Computed values

When hexagonal PuH$_{3}$(0001) (P6$_{3}$/mmc) (terminated by H over PuH, from the bulk band edges) is calculated with HSE06 hybrid DFT, the EA is 4.12 eV.